Calculated properties

a learned potential, which relaxed it where DFT didn't gives Ca3Fe4Ge4 [I-43m] a volume, as a learned potential alone relaxes it of 18.40 Å³ per atom, a formation energy, as a learned potential alone relaxes it of -0.315 eV per atom and an energy above rivals, as a learned potential alone relaxes it of 91 meV per atom.
rev-vdW-DF2 predicts that GeF4 [I-43m] has a formation energy of -2.39 eV per atom.
r2SCAN+U gives Ba2FeMoO6 [I4/mmm] a largest atomic moment of 3.46 μB, a magnetisation of 0.00 T and a lead of parallel spins over the best other order of -13 meV per magnetic atom. When it is measured, the ordered moment is 0.38 μB (tetragonal double perovskite, for Fe, 290 K, at room temperature, not the low-temperature moment, neutron diffraction). When Ba2FeMoO6 (cubic double perovskite) is measured, the saturation moment per atom is 0.36 μB (polycrystal, slight Fe/Mo disorder, annealed 1300 C, magnetization).
r2SCAN predicts that GdHSe [P-6m2, No. 187] has a volume of 17.2 Å³ per atom.
PBE gives CrVO4-type thallium(III) phosphate a formation energy of -1.57 eV per atom.
r2SCAN+U gives Pb2MnReO6 [P2/c, No. 13] a formation energy of -1.69 eV per atom.
r2SCAN predicts that orthorhombic lithium thioindate has a net magnetic moment of 0.00 μB per atom.
r2SCAN predicts that YMgSn [I4/mmm, No. 139] has a bulk modulus of 61 GPa.
r2SCANh gives CaSbO2I [Cmcm] a volume of 20.5 Å³ per atom.
PBE predicts that Ca2YSbO6 [P21/c, No. 14] has a net magnetic moment of 0.00 μB per atom.
r2SCAN+U+rVV10 predicts that KPdCrF6 [F-43m, No. 216] has a density of 3.89 g/cm³ and an energy above competing phases of 42 meV/atom.
r2SCAN gives Sr2(HF2)F5 [P-3m1] a volume of 16.4 Å³ per atom.
r2SCAN predicts that CuMnO3 [Im-3, No. 204] has a density of 6.09 g/cm³, an energy above competing phases of 94 meV/atom, a cohesive energy of 4.54 eV/atom and a states at Fermi level of 0.61 per eV per atom.
LDA against the same structure gives Rb2KScF6 [R3, No. 146] (compare: structure) an energy in LDA above the lower structure in its try's report of 34 meV per atom.
G₀W₀@r2SCAN predicts that SrSi2S5 [Fd-3m, No. 227] (start: r²SCAN) has a least direct gap by G0W0 from r2SCAN of 4.59 eV and an excess of the least direct gap over the band gap by G0W0 from r2SCAN of 0.06 eV.
r2SCAN+U gives K2CoI3Br [P21, No. 4] (remark: the magnetic order is undecided) a largest atomic moment of 2.58 μB, a magnetisation of 0.11 T and a lead of parallel spins over the best other order of 0.0 meV per magnetic atom.